Q: What does r2SCAN+rVV10 give for the etch step PF3(g) → F (on 1 Hf) + PF2 (on 2 Hf and 1 O) (PF3 breaking its P-F bond) on adsorbate-free m-HfO₂(1̄11) (periodic surface cell, 1.31 nm² in area) (remark: the saddle covers only a later part of the step)?
A: The Bader charge of the reacting Hf atom at the transition state is 2.75 e, the Bader charge of the reacting O atom at the transition state is -1.53 e, the Bader charge of the reacting P atom at the transition state is 2.35 e and the Bader charge of the reacting F atom at the transition state is -0.74 e.